Calculated properties

| formula | space group | system | functional | remark | result |
|---|---|---|---|---|---|
| abstraction reaction Al(CH3)2Cl + CH3 → Al(CH3)2 + CH3Cl in the gas phase | - | - | transition-state theory with Eckart tunneling on ωB97M-V//ωB97X-D3(BJ) | - | log10 k at 200 °C (high-pressure limit, k in cm³ molecule⁻¹ s⁻¹) -31.1 |
| amorphous multicomponent oxide with In, Ga and Zn cations in a mole ratio of 5:1:3 | - | Zn atom (bonded to 5 O; 2.69 Å from the defect) at interstitial H (charge -1; as H on metal; nearest metals In at 1.8 Å, In at 2.0 Å, Zn at 2.5 Å, Zn at 2.7 Å and In at 2.9 Å) | DFT-r2SCAN | such values missed their lab check; a learned potential made the glass; usually not the lowest form at this charge | ⁶⁷Zn NMR quadrupolar coupling parameter C_Q -14.3 MHz; electric-field-gradient (EFG) asymmetry η 0.33 |
| N2O on the (0001) surface of ruthenium precovered with 2.9 PF3 species per nm² | - | 1.02 nm² cell | rev-vdW-DF2 | this method missed its lab check on clean surfaces | E_ads (negative if bound) -1.19 eV |
| interstitial Bi in amorphous TaB2 | - | relaxed from the largest voids, mean over sites | PBEsol on r2SCAN geometries | the same calculation in r2SCAN missed its lab check; a learned potential made the glass; other atoms move most in some hops; single hops understate the barrier to diffusion | minimum single-hop barrier 4.12 eV; dissolution energy at the saddle point of the lowest-barrier hop, relative to bulk Bi 8.68 eV |
| SnS2 | P-3m1 | 1T polytype, in tension along [2-1-10], other stresses relaxed | r2SCAN+rVV10 | past the first instability in r2SCAN+rVV10 | E_strain at tensile strain ε = 32.5% 382.4 meV/atom; E_strain at tensile strain ε = 35% 417.6 meV/atom |
| adsorbate-free Ta(110) | - | Si atom (in ClSi; bonded to Cl, and to 4 Ta of the surface) of reacted Si2Cl6 (split into ClSi (on Ta), 5 × Cl (on Ta) and Si (on Ta)), coverage 0.81 per nm² | RPBE ΔSCF on r2SCAN+rVV10 geometries | its lab check passed, but had no case like this; other products may be lower | E_B(Si 2p3/2) (E_F = 0, calibrated to one experimental line) 98.99 eV |
| the gas-phase dissociation InMe(OtBu) → In(OtBu) + CH3 | - | - | CCSD(T)//ωB97X-D3(BJ) | not checked against measurements | bond dissociation energy (BDE) at 0 K 0.60 eV |
| O vacancy complexed with 2 H near the Al2O3/As-terminated In0.5Ga0.5As(001) heterointerface | - | 1.0 Å into the amorphous Al2O3 from interface 1, the upper As-terminated (001) face of In0.5Ga0.5As against Al2O3 | DFT-r2SCAN | one site in one model; shallow levels aren't counted; includes a wider rearrangement of the stack | charge state stable throughout the band gap of In0.5Ga0.5As 0.00 e |
| a Si dangling bond (backed by three Si) near the interface of Si2N2O on Si(001) | - | 1.0 Å into the Si from interface 2, total charge 0, reaction: Si• + H2O → Si-OH + H | LC-ωPBE | one path at one site in one model; the bonds that change differ from those named; the released atom ends up bonded, not free; not checked against measurements | relative energy of the transition state (zero: separated neutral dangling bond and H2O gas molecule) 1.58 eV; E_FS relative to neutral DB + H2O(g) -0.01 eV |
| short-circuited Rh/o-Hf0.5Zr0.5O2/Rh heterostructure (polar Pca2_1 phase, all layers (111)-oriented) | - | 6 cation planes thick, ordered alloy, fcc Rh strained to fit the film, abrupt single-domain model, polarization counted from cubic fluorite, with 1/2 O removed and 1/2 F added for each outermost cation at its top interface, polarized toward the top interface | LDA on r2SCAN+rVV10 geometries | not checked against measurements | normal component of the electric field within the film (negative if directed against the polarisation) -0.3 MV/cm |
| reaction Ir(CH2CHCHCH2)(Cp)* → Ir(Cp)* + CH2CHCHCH2* on Ir(111) precovered with 5.6 NH per nm² | - | 1.61 nm² cell | harmonic transition-state theory on RPBE//rev-vdW-DF2 | the layer rearranges into a lower form than its reference; the layer has a lower arrangement that the search missed; counts from the reactant's rearranged layer; the top may be too high, as its layer is in a higher form than the reactant's; the search may have missed a lower arrangement of the layer; DFT didn't follow the whole path; may be too fast, as any rise to the separated fragments isn't counted; the reactant is unbound in this method, so this means little | log10(k_f/s⁻¹) at 200 °C -17.1; log10(k_f/s⁻¹) at 300 °C -11.7; log10(k_f/s⁻¹) at 400 °C -7.9 |
| (0001)-oriented wurtzite Al0.67Sc0.33N between shorted (110)-oriented molybdenum electrodes | - | 8 cation planes thick, ordered alloy with zigzag chains of the rarer cation, bcc Mo strained to fit the film, abrupt single-domain model, with Ru in place of the metal of the electrode's first plane at its top interface, polarized toward the top interface | RPBE on r2SCAN+rVV10 geometries | not checked against measurements; an electrode reconstructed | normal component of the electric field within the film (negative if directed against the polarisation) 1.5 MV/cm |
| Mo(N(CH3)2)4* ⟶ Mo(N(CH3)2)3* + N(CH3)2* over Mo(321) with preadsorbed O at 10.8 atoms nm⁻² | - | 1.67 nm² cell | harmonic transition-state theory on RPBE//rev-vdW-DF2 | the barrier may be far too high, as the path may not begin at the reactant's lowest pose; the layer rearranges into a higher form than its reference, and a lower one may exist; may be too fast, as any rise to the separated fragments isn't counted | base-10 logarithm of the reaction probability per incident gas molecule at 300 °C, if not blocked by the layer -18.3 |
| abstraction reaction SiH(CH3)3 + CH3 → SiH(CH2)(CH3)2 + CH4 in the gas phase | - | - | PBE0-D3(BJ)//ωB97X-D3(BJ) | the same calculation in ωB97M-V missed its lab check on activation energies | 298 K activation enthalpy for the doublet channel measured from the separated-reactant asymptote 36.1 kJ mol⁻¹ |
| surface-fluorinated monoclinic HfO2(001) bearing 7.6 bridging fluorine atoms per square nanometer | - | O atom (bonded to H and C, and to Hf of the surface; donating an H bond to O) of intact adsorbed EtOH, coverage 0.95 per nm² | HSE06 ΔSCF on r2SCAN+rVV10 geometries | not checked against measurements; one of several forms of this termination; the surface is metastable, as it has a lower form | O 1s core-level shift relative to O bonded to H and C in gaseous EtOH 0.41 eV |
| InGaZnO4 | P2/m | substitutional lithium on the zinc site paired with zinc on the gallium site, Ga and Zn ordered in rows, charge +1, spin 3/2, about C1 symmetry, nucleus: In with 6 O at 2.15 to 2.24 Å, 4.45 Å from the atom with the most spin | DD-PBE0 on HSE06 geometries | the isotropic part lacks core polarization | indium-115 isotropic HFC constant -16.3 MHz; axial component of the ¹¹⁵In hyperfine tensor, (A∥ − a_iso)/2 0.27 MHz |
| the product complex of the gas-phase protolysis HfH(CH3O)3 + H2 → HfH2(CH3O)2 + CH3OH | - | singlet | ωB97X-D3(BJ) | - | entropy change from the isolated reactants at 298 K and 1 bar -110.9 J/(mol K); Hirshfeld fragment charge (first reactant) 0.03 e |
| a single V adatom on W(100) | - | - | transition-state theory on r2SCAN+rVV10 | this method missed its lab check on barriers; the program warned about an electronic state; the slab's magnetism may be an artefact | hop frequency per pathway in the easiest direction at 25 °C 8e-08 s⁻¹; hop frequency per pathway in the easiest direction at 100 °C 0.00084 s⁻¹; hop frequency per pathway in the easiest direction at 250 °C 32 s⁻¹; hop frequency per pathway in the easiest direction at 400 °C 11000 s⁻¹ |
| amorphous multicomponent oxide with In, Ga and Zn cations in a mole ratio of 10:1:1 | - | Ga atom (bonded to 4 O; to 5 O without the defect; 3.19 Å from the defect) at interstitial H (charge -1; as a hydroxyl; nearest metals In at 2.4 Å, In at 2.5 Å, In at 2.7 Å, In at 2.9 Å and Ga at 3.2 Å) | HSE06 on r2SCAN geometries | such values missed their lab check; a learned potential made the glass; it may ionize in a larger cell; metals trap two of the electrons, and in HSE06 such forms are almost never as stable as charge +1; includes a lasting rearrangement of the glass | nuclear quadrupole coupling constant C_Q of ⁷¹Ga 30.1 MHz |
| hydroxylated α-cristobalite SiO2(101) with 4.9 single silanols per nm² | - | reaction O-Fe(iPr-amd)* + NH3 → O-Fe(NH2)* + HiPr-amd (co-reactant's ligand exchange; following O-H* + Fe(iPr-amd)2 → O-Fe(iPr-amd)* + HiPr-amd; the grafted Fe is bonded to one O and one OH of the surface; iPr-amd = N,N'-diisopropylacetamidinato), 1.63 nm² cell | ωB97M-V//r2SCAN+rVV10 | not checked against measurements | energy of adsorption before reaction, with negative values for bound states -0.93 eV; energy of reaction between isolated reactants and isolated products 1.19 eV; reaction energy from separated reactants to separated products, best site found 0.86 eV; energy of the adsorbed products relative to the separated reactants, before desorption -0.29 eV; desorption energy E_des (gaseous product) 1.48 eV |
| reaction Cu(hfac)* → Cu(CF3C(O)CC(CF3)O)* + H* on Al/Cu-terminated θ-CuAl2(101) | - | hfac: hexafluoroacetylacetonate | r2SCAN+rVV10//rev-vdW-DF2 | the same calculation in rev-vdW-DF2 missed its lab check; the barrier may be too low, as DFT didn't follow the whole path | reaction barrier measured from the adsorbed reactant 1.91 eV |
| N vacancy close to the GaN(0001)/Al2O3 interface | - | 0.9 Å into the GaN from interface 2, the N face, (000-1), of GaN against Al2O3 | HISS | one site in one model; includes a wider rearrangement of the stack; a lower state of another sort isn't counted; the same calculation in HSE06 missed its lab check | (+3/+1) charge transition level above the VBM of GaN 0.96 eV |
| diamond(100)-(2×1), with one H on each dimer atom, after adsorbing 2.0 HF per nm² | - | 1.01 nm² cell | r2SCAN+rVV10 | a rebuilt layer, which a real surface needn't reach | broken back-bond count per simulation cell 1 |
| monoclinic ZrO2 | P21/c | Cl on O's site next to Mg on Zr's site, charge -2, spin 1/2, on the O site with 3 Zr at a mean 2.09 Å, about C1 symmetry, nucleus: Mg with 5 O at 1.97 to 2.25 Å and 1 Cl at 2.35 Å, part of the defect, 4.63 Å from the atom with the most spin | PBEsol on HSE06 geometries | - | magnesium-25 quadrupole coupling constant eQV_zz/h -5.15 MHz; net spin within the atom's Voronoi cell 0.000 electrons |
| Al2O3 film on the Al0.25Ga0.75N(0001) substrate | - | Al atom (bonded to 5 O at 1.78 to 1.89 Å; 1.7 Å from the defect's centre; 4.2 Å into the amorphous Al2O3 from the interface at the Ga face (0001) of Al0.25Ga0.75N) at an O vacancy (charge +2; 2.7 Å into the amorphous Al2O3 from the interface at the Ga face (0001) of Al0.25Ga0.75N) in a stack | DFT-HSE06 | one small model of the interface; the glass has partly ordered | ground-state IAO charge of Al 1.31 e |
| a-HfO2 on monolayer WSe2 | - | Hf atom (bonded to 5 O at 2.03 to 2.13 Å; 2.0 Å from the defect's centre; 2.3 Å into the amorphous HfO2 from the interface) at an O vacancy (charge 0; 1.5 Å into the amorphous HfO2 from the interface) in a stack | HSE06 ΔSCF on HSE06+D3(BJ) geometries | atoms' shifts narrowly missed their lab check; one small model of the interface; the frozen core made Hf's shifts 21% too large in test molecules | Hf 4f core-electron binding energy shift (ΔCEBE), zeroed at the interior average of the amorphous HfO2 film without the defect -0.86 eV |
| single Rh adatom at a close-packed step of Ni(100) | - | - | RPBE | the same calculation in r2SCAN+rVV10 missed its lab check on barriers | terrace migration energy for hopping, upper terrace 0.851 eV; step-edge diffusion barrier (hopping along the step's foot) 0.445 eV; downhill hopping barrier across the step, from the upper edge 1.224 eV; Ehrlich–Schwöbel barrier via hopping (saddle-point energy at the step minus that on the terrace) 0.373 eV; exchange barrier for interlayer transport down the step, measured from the upper-edge site 0.756 eV; ESB for descent by exchange (descent transition state relative to terrace transition state) -0.096 eV |
| ordered Hf0.5Zr0.5O2 | Pc | substitutional germanium on the hafnium site, net spin 0 μB at charge 0 and 1 μB at charge -1 | DFT-HSE06 | one charge is never the lowest (negative U) | mass-weighted lattice relaxation ΔQ between the 0 and -1 charge states 4.60 amu^½ Å; maximum atomic displacement between charge states 0 and -1 0.62 angstrom |
| Ga-doped polar orthorhombic Hf0.75Zr0.25O2 (Pca2₁) with Ga on 6.25% of cation sites and charge-compensating vacancies on 1.56% of O sites | - | stress-free, one quasi-random Hf23Zr7Ga2O63 cell, uniform polarization reversal through the tetragonal structure | DFT-r2SCAN | the same calculation in r2SCAN+rVV10 missed its lab check; the tetragonal structure is distorted; real films switch at far lower fields | intrinsic coercive field from the maximum slope of the switching path, forward 9.4 MV/cm; ideal coercive field from the steepest point of the switching energy profile, backward 6.6 MV/cm |
| A-La2O3 | - | substitutional silicon on the lanthanum site paired with an oxygen self-interstitial, charge +2, spin 1/2, about Cs symmetry, nucleus: La with 7 O at 2.31 to 2.73 Å, 3.3 Å from the atom with the most spin, mean of 2 alike | r2SCAN on HSE06 geometries | - | net spin within the atom's Voronoi cell 0.001 electrons |
| SiO2 glass with six Si atoms per OH group (represented by Si36O75H6) | - | reaction Si-O + H2S → Si-SH + H-O of one molecule with one Si-O bond, at one 1.61 Å bond picked as typical, with the attacked Si bonded to 4 O, and the leaving O to 2 Si at an angle of 156° to the bond, at the transition state | r2SCAN+rVV10 | the glass is a bond-switching model | Bader effective charge of the Si being attacked 3.15 e; net atomic charge of the leaving O from Bader analysis -1.51 e; net atomic charge of the molecule's S from Bader analysis -0.52 e; partial charge (Bader) on the transferred H 0.44 e |
| zinc-blende GaP | F-43m | substitutional zinc on the gallium site paired with substitutional zinc on the gallium site, charge -1, spin 1/2, about C2v symmetry, nucleus: Ga with 4 P at 2.32 to 2.37 Å, 2.32 Å from the atom with the most spin, mean of 2 alike | DFT-HSE06 | probably depends on the cell's size | net spin within the atom's Voronoi cell -0.001 electrons; s contribution to the site's PAW-sphere spin magnetisation -0.003 electrons; net p-electron spin within the atom's projector augmented-wave sphere -0.005 electrons; d contribution to the site's PAW-sphere spin magnetisation 0.007 electrons |